crystal	system	theory	remark	result
clean molybdenum (110) surface	(tert-butylimido)tris(dimethylamido)tantalum adsorbed on a full inhibitor layer of aniline (bound by aniline → C6H6N* + ½ H2; 2.6 per nm²), less one molecule per cell,, A = 1.54 nm² per cell	transition-state theory on rev-vdW-DF2//r²SCAN+rVV10	not checked against measurements; its electronic state is in doubt; with estimated vibrations	activation energy for molecular desorption from the Arrhenius equation at 250 °C 0.83 eV; log10 of the molecular desorption rate constant in s⁻¹ at 150 °C 9.8; log10 of the molecular desorption rate constant in s⁻¹ at 250 °C 11.8; log10 of the molecular desorption rate constant in s⁻¹ at 350 °C 13.0
OH-terminated amorphous HfO2 (6.7 OH nm⁻²)	tetrakis(dimethylamido)hafnium adsorbed on a full inhibitor layer of 1-hexyne (bound by BuCCH + OH* → C6H9* + H2O; 5.0 per nm²), less one molecule per cell,, A = 1.19 nm² per cell	transition-state theory on HSE06-D3(BJ)//r²SCAN+rVV10	not checked against measurements; one patch of a glass that a learned potential made; with estimated vibrations	activation energy for molecular desorption from the Arrhenius equation at 250 °C 0.72 eV; log10 of the molecular desorption rate constant in s⁻¹ at 150 °C 10.5; log10 of the molecular desorption rate constant in s⁻¹ at 250 °C 12.2
clean C54-TiSi2(001) surface	tetrakis(dimethylamido)hafnium adsorbed on a full inhibitor layer of acetic acid (bound by AcOH → C2H3O2* + H*; 3.2 per nm²), less one molecule per cell,, A = 1.57 nm² per cell	transition-state theory on rev-vdW-DF2//r²SCAN+rVV10	not checked against measurements; the slab has a lower form; with estimated vibrations	activation energy for molecular desorption from the Arrhenius equation at 250 °C 1.92 eV; log10 of the molecular desorption rate constant in s⁻¹ at 150 °C 1.3; log10 of the molecular desorption rate constant in s⁻¹ at 250 °C 5.7; log10 of the molecular desorption rate constant in s⁻¹ at 350 °C 8.7
clean copper (111) surface	HfCl4 adsorbed on a full inhibitor layer of 1,2-ethanedithiol (bound by ethanedithiol → C2H5S2* + ½ H2; 6.1 per nm²), A = 1.48 nm² per cell	transition-state theory on rev-vdW-DF2//r²SCAN+rVV10	not checked against measurements; with estimated vibrations	activation energy for molecular desorption from the Arrhenius equation at 250 °C 0.58 eV; log10 of the molecular desorption rate constant in s⁻¹ at 150 °C 9.9; log10 of the molecular desorption rate constant in s⁻¹ at 250 °C 11.2; log10 of the molecular desorption rate constant in s⁻¹ at 350 °C 12.1
clean TiN(100) surface	Mo(CO)6 adsorbed on a full inhibitor layer of diethyl sulfide (bound by Et2S → C2H5S* + C2H5*; 2.2 per nm²), less one molecule per cell,, A = 1.78 nm² per cell	transition-state theory on rev-vdW-DF2//r²SCAN+rVV10	not checked against measurements; the inhibitors move aside, over an unknown barrier; with estimated vibrations	activation energy for molecular desorption from the Arrhenius equation at 250 °C 0.78 eV; log10 of the molecular desorption rate constant in s⁻¹ at 150 °C 9.5; log10 of the molecular desorption rate constant in s⁻¹ at 250 °C 11.3; log10 of the molecular desorption rate constant in s⁻¹ at 350 °C 12.5
OH-terminated amorphous SiO2 (4.1 OH nm⁻²)	bis(1-dimethylamino-2-propoxo)copper adsorbed on a full inhibitor layer of (dimethylamino)trimethylsilane (bound by SiMe3(NMe2) + H* → SiC3H9* + C2H7N; 2.8 per nm²), less one molecule per cell,, A = 1.45 nm² per cell	transition-state theory on r²SCAN+rVV10	not checked against measurements; one patch of a glass that a learned potential made; the slab has a lower form; with estimated vibrations	activation energy for molecular desorption from the Arrhenius equation at 250 °C 1.00 eV; log10(ν_des / s⁻¹) for desorption of the intact molecule at 250 °C 19.0; log10 of the molecular desorption rate constant in s⁻¹ at 150 °C 7.1; log10 of the molecular desorption rate constant in s⁻¹ at 250 °C 9.4; log10 of the molecular desorption rate constant in s⁻¹ at 350 °C 10.9
clean CoSi2(111) surface with Si-Co-Si trilayer termination	tetrakis(dimethylamido)hafnium adsorbed on a full inhibitor layer of (dimethylamino)trimethylsilane (bound by SiMe3(NMe2) → SiC5H14N* + H*; 2.7 per nm²), less one molecule per cell,, A = 1.10 nm² per cell	transition-state theory on optB88-vdW//r²SCAN+rVV10	not checked against measurements; with estimated vibrations	activation energy for molecular desorption from the Arrhenius equation at 250 °C 1.41 eV; log10 of the molecular desorption rate constant in s⁻¹ at 150 °C 2.2; log10 of the molecular desorption rate constant in s⁻¹ at 250 °C 5.5; log10 of the molecular desorption rate constant in s⁻¹ at 350 °C 7.7
clean tungsten (110) surface	MoO2Cl2 adsorbed on a full inhibitor layer of butanethiol (bound by BuSH → C4H9S* + ½ H2; 6.1 per nm²), A = 1.48 nm² per cell	transition-state theory on rev-vdW-DF2//r²SCAN+rVV10	not checked against measurements; it binds more strongly between the inhibitors; rates may be too high at low temperature; the adsorbed precursor is ionized, so this holds only at about one per cell; with estimated vibrations	activation energy for molecular desorption from the Arrhenius equation at 400 °C 0.51 eV; log10 of the molecular desorption rate constant in s⁻¹ at 250 °C 11.5; log10 of the molecular desorption rate constant in s⁻¹ at 400 °C 12.6
bare Ru(0001)	TiBr4 adsorbed on a full inhibitor layer of butanethiol (bound by BuSH → C4H9S* + ½ H2; 5.7 per nm²), 1.57 nm² cell	transition-state theory on r²SCAN+rVV10	not checked against measurements; with estimated vibrations	activation energy for molecular desorption from the Arrhenius equation at 400 °C 0.63 eV; log10(ν_des / s⁻¹) for desorption of the intact molecule at 400 °C 16.8; log10 of the molecular desorption rate constant in s⁻¹ at 250 °C 10.7; log10 of the molecular desorption rate constant in s⁻¹ at 400 °C 12.1; log10 of the molecular desorption rate constant in s⁻¹ at 550 °C 12.9
θ-TaN(0001) terminated by a full layer of NH at the next N sites	MoCl5 adsorbed, A = 0.89 nm² per cell	transition-state theory on optB88-vdW//r²SCAN+rVV10	not checked against measurements; crowded by its periodic images; includes a change of the surface's moments; its electronic state is in doubt; the adsorbed molecule is an ion	activation energy for molecular desorption from the Arrhenius equation at 250 °C 1.58 eV; log10 of the molecular desorption rate constant in s⁻¹ at 150 °C -2.0; log10 of the molecular desorption rate constant in s⁻¹ at 250 °C 1.6; log10 of the molecular desorption rate constant in s⁻¹ at 350 °C 4.1; log10 of the molecular desorption rate constant in s⁻¹ at 450 °C 5.8
amorphous WO3 with 4.1 OH/nm² (model of the native oxide on W)	MoCl5 adsorbed on a full inhibitor layer of 3-hexyne (bound by hexyne + H* → C6H11*; 2.7 per nm²), less one molecule per cell,, A = 1.46 nm² per cell	transition-state theory on optB88-vdW//r²SCAN+rVV10	not checked against measurements; one patch of a glass that a learned potential made; with estimated vibrations	activation energy for molecular desorption from the Arrhenius equation at 400 °C 0.96 eV; log10 of the molecular desorption rate constant in s⁻¹ at 250 °C 8.8; log10 of the molecular desorption rate constant in s⁻¹ at 400 °C 10.9; log10 of the molecular desorption rate constant in s⁻¹ at 550 °C 12.2
clean tantalum (110) surface	MoF6 adsorbed, A = 1.23 nm² per cell	transition-state theory on optB88-vdW//r²SCAN+rVV10	not checked against measurements; the adsorbed molecule has a nearly broken bond	activation energy for molecular desorption from the Arrhenius equation at 250 °C 3.33 eV; log10 of the molecular desorption rate constant in s⁻¹ at 150 °C -24.2; log10 of the molecular desorption rate constant in s⁻¹ at 250 °C -16.6; log10 of the molecular desorption rate constant in s⁻¹ at 350 °C -11.4; log10 of the molecular desorption rate constant in s⁻¹ at 450 °C -7.8
hydroxylated m-ZrO2(-111), bridging OH coverage 4.5 nm⁻²	MoO2Cl2 adsorbed on a full inhibitor layer of butanethiol (bound by BuSH + OH* → C4H9S* + H2O; 3.0 per nm²), A = 1.33 nm² per cell	transition-state theory on rev-vdW-DF2//r²SCAN+rVV10	not checked against measurements; with estimated vibrations	activation energy for molecular desorption from the Arrhenius equation at 400 °C 1.77 eV; log10 of the molecular desorption rate constant in s⁻¹ at 250 °C 1.6; log10 of the molecular desorption rate constant in s⁻¹ at 400 °C 5.4; log10 of the molecular desorption rate constant in s⁻¹ at 550 °C 7.8
2×1 reconstruction of Si(100) with one NH2 and one H coadsorbed on each dimer and NH2 at the same end of every dimer in a row	bis(cyclopentadienyl)ruthenium adsorbed, A = 1.18 nm² per cell	transition-state theory on rev-vdW-DF2//r²SCAN+rVV10	not checked against measurements	activation energy for molecular desorption from the Arrhenius equation at 250 °C 0.50 eV; log10 of the molecular desorption rate constant in s⁻¹ at 150 °C 10.5; log10 of the molecular desorption rate constant in s⁻¹ at 250 °C 11.7; log10 of the molecular desorption rate constant in s⁻¹ at 350 °C 12.4; log10 of the molecular desorption rate constant in s⁻¹ at 450 °C 13.0
bare WC(0001), ending in W	tetrakis(ethylmethylamido)hafnium adsorbed, 0.88 nm² cell	transition-state theory on rev-vdW-DF2//r²SCAN+rVV10	not checked against measurements; a lower, reacted state exists; crowded by its periodic images	activation energy for molecular desorption from the Arrhenius equation at 250 °C 3.58 eV; log10 of the molecular desorption rate constant in s⁻¹ at 150 °C -18.4; log10 of the molecular desorption rate constant in s⁻¹ at 250 °C -10.2; log10 of the molecular desorption rate constant in s⁻¹ at 350 °C -4.7; log10 of the molecular desorption rate constant in s⁻¹ at 450 °C -0.8
disordered RuO2 layer on Ru(0001), with 3.8 OH per nm² (a model of ruthenium's native oxide)	H2O adsorbed on a full inhibitor layer of butanethiol (bound by BuSH + OH* → C4H9S* + H2O; 3.8 per nm²), 1.57 nm² cell	transition-state theory on rev-vdW-DF2//r²SCAN+rVV10	r2SCAN+rVV10 missed its lab check on layers' densities and losses; its electronic state is in doubt; one patch of a glass that a learned potential made	activation energy for molecular desorption from the Arrhenius equation at 250 °C 0.66 eV; log10 of the molecular desorption rate constant in s⁻¹ at 150 °C 9.5; log10 of the molecular desorption rate constant in s⁻¹ at 250 °C 11.0; log10 of the molecular desorption rate constant in s⁻¹ at 350 °C 12.0; log10 of the molecular desorption rate constant in s⁻¹ at 450 °C 12.7